DFT results

According to LDA, molybdenum monophosphide (space group P-6m2, No. 187) ((11-20) in-plane biaxial strain of +1.5%) has a lowest optical phonon at the zone centre (negative if imaginary) of 400.8 cm⁻¹.

At the PBEsol level, Ga4 N1 P2 Sb1 (space group P-4m2, No. 115) shows a volume of 19.3 Å³/atom.

At the PBEsol level, Ge3 N8 Si1 Sn2 (space group R3m, No. 160) (+1.5% [0001] uniaxial strain) shows a volume of 10.9 Å³/atom.

At the WC level, La3O2S (space group P-3m1) shows a calculated band gap of 0.00 eV.

According to rSCAN, Cu1 Pt3 (space group I4/mmm, No. 139) has an energy of formation of -0.10 eV/atom.

According to PET-OMat-S (machine-learned potential), Si2GeC (space group Cm) has a volume of 15.2 Å³/atom.

According to r2SCAN, Ag1 Cl6 Na2 Y1 (space group R3, No. 146) has an energy of formation of -2.03 eV/atom.

At the SevenNet-l3i5 (machine-learned potential) level, Al1 Hf1 Ni1 Zn1 (space group F-43m, No. 216) shows a shear modulus (Hill average) of 14.95 GPa, a Young's modulus (Hill average) of 43.09 GPa, an elastic constant C11 of 129.1 GPa, an elastic constant C12 of 119.2 GPa, an elastic constant C44 of 29.99 GPa and a Poisson's ratio (Hill average) of 0.441.